DFT-PBEsol gives silicon at the germanium position (Si_{Ge}) in Ni2BaGe (P63/mmc, #194) (on 1 of 8 sublattice sites) an electronic density of states near the Fermi level (within about 0.4 eV) of 0.708 states/eV per atom.
DFT-r2SCAN predicts that silver at the tantalum position (Ag_{Ta}) in M'-type TaYO4 (on 1 of 4 sublattice sites) has an energy of substitution of 13.66 eV.
DFT-PBEsol gives ordered Hf0.5Zr0.5O2 (I41/a, #88) a bulk modulus K of 198 GPa.
DFT-PBEsol predicts that CuAl2-type Cr2B has a heat of formation of -0.42 eV per atom.
r²SCAN+SOC predicts that the (101) surface of CuRh5 (P4/mmm, #123) (d_slab = 10.4 Å) (remark: doubtful: it includes the strain energy of another functional's geometry) has a γ_surf of 2.42 J m⁻².
r²SCAN+rVV10 predicts that a neutral vacancy on the bismuth sublattice (V_{Bi}) in BiAlMg2O6 (R3, #146) (40-atom supercell) has a theoretical widest band gap in the vicinity of the Fermi level of 0.744 eV and a theoretical energy gap between occupied and unoccupied states of 0.000 eV.
DFT-PBEsol gives Hf3Ba3As2P4 (P-1, #2) an electronic density of states near the Fermi level (within about 0.4 eV) of 0.224 states/eV per atom, a G_Hill of 43.46 GPa, a modulus of elasticity (Hill average) of 109.2 GPa, a Γ-point frequency of the computational cell's topmost phonon branch of 304.9 cm^-1, an enthalpy of mixing ΔH_mix from the R-3m end members BaHfAs2 and BaHfP2 of 2.198 meV atom⁻¹ and a νH of 0.257.
HISS gives copper at the rhodium position (Cu_{Rh}) in RhZrMg (Pnma, #62) (on 1 of 8 sublattice sites) an electronic density of states near the Fermi level (within about 0.4 eV) of 0.460 states/eV per atom.
r²SCAN+SOC predicts that a neutral vacancy on the gold sublattice (V_{Au}) (site 4 of 4) in In3Au4Sb3 (P3m1, #156) (30-atom supercell) has an electronic density of states near the Fermi level (within about 0.4 eV) of 0.355 states/eV per atom.
DFT-PBEsol gives a thin (11-20)-oriented layer of IrKF6 (~8 Å thick, indexed on the ordered crystal's axes, outermost F replaced by Br) an electron affinity χ of 5.57 eV.
DFT-r2SCAN gives Pd substituting for Ag in CsCl-type LaAg (Pm-3m) (1 in 16) a unit-cell parameter a of 3.806 Å, an average distance from the dopant site to its 8 nearest neighbors of 3.194 Å and a volume change per atom of -0.704 %.
PET-OMat-S+D3(BJ) (machine-learned potential) gives a neutral Cd-on-Te antisite (site 5 of 5) in Cd3Zn3SeTe5 (P3m1) (36-atom cell, from the pure elements) a formation enthalpy of 2.39 eV.
PET-OMat-S (machine-learned potential) gives VSiGe (P3112, #151) a G_Hill of 113.3 GPa, a modulus of elasticity (Hill average) of 273.2 GPa, a Γ-point frequency of the computational cell's topmost phonon branch of 357.4 cm^-1, an enthalpy of mixing ΔH_mix from the P6422 end members VSi2 and VGe2 of 40.50 meV atom⁻¹, a νH of 0.206 and a vL (polycrystal) of 7.083 km/s.
optB88-vdW predicts that C substituting for N (3-fold site) in W2N3 (P63/mmc) (1 in 24) (remark: doubtful: it includes the strain energy of another functional's geometry) has an energy of substitution of 2.44 eV.
DFT-PBEsol gives the (010) surface of ordered Mg0.4Cd0.4Hg0.2S (Cm, #8) (d_slab = 8.2 Å) a γ_surf of 0.46 J m⁻².
r²SCAN+D3(BJ) predicts that a two-dimensional crystal of As3Se4 (R-3m, #166) (2 layers thick) (remark: doubtful) has an electronic density of states near the Fermi level (within about 0.2 eV) of 0.379 states/eV per atom.
DFT-PBEsol predicts that arsenic at the silicon position (As_{Si}) (site 1 of 4) in Fe3MnSi8 (P4/mmm, #123) (6.25% As-doped) has a unit-cell parameter a of 2.701 Å, a lattice parameter c of 20.40 Å, an average distance from the dopant site to its 5 nearest neighbors of 2.371 Å and a volume change per atom of 0.854 %.
DFT-HSE06 gives Sr4PdAu3Zn4 (Pm) a theoretical electronic band gap of 0.00 eV.
DFT-r2SCAN gives Ge substituting for Sn in Ba3HfSn2O9 (P-3m1) (1 in 6) a unit-cell parameter a of 5.827 Å, a lattice parameter c of 7.138 Å, an average distance from the dopant site to its 6 nearest neighbors of 1.958 Å and a volume change per atom of -1.796 %.
DFT-PBEsol predicts that titanium at the scandium position (Ti_{Sc}) in Os7Sc4Ge6 (Im-3m, #229) (on 1 of 8 sublattice sites) has an electronic density of states near the Fermi level (within about 0.4 eV) of 0.672 states/eV per atom.
DFT-HSE06 gives MgGaAlS3Te (P1) a heat of formation of -1.02 eV per atom.
DFT-r2SCAN gives InAlPAs (P-4m2) a unit-cell parameter a of 4.087 Å and a lattice parameter c of 11.58 Å.
WC gives the (110) surface of MnFe3PtNi3 (P4mm) (7.3 Å film) a net magnetic moment μ of 1.88 Bohr magnetons per atom.
PBEsol+DMFT gives iron at the titanium position (Fe_{Ti}) (12-fold site) in Ti3B4 (Immm, #71) (6.67% Fe-doped) a largest long-lived d-shell local moment in the paramagnetic state of 0.873 Bohr magnetons and a highest instantaneous on-site magnetic moment of the d electrons of 2.012 Bohr magnetons.